First-principles data

With TASK, we obtain for an interstitial O atom close to the interface between SiO2 and 4H-SiC(1-100) (4H-SiC side of interface 2, 5.5 Å deep, C_1Si_1 in the 0 state, Si_4 in the -2 state) (remark: one site in one model; one charge is only metastable; the same calculation in HSE06 missed its lab check) a 0/-1 trap level above the valence band edge of 4H-SiC of 3.27 eV.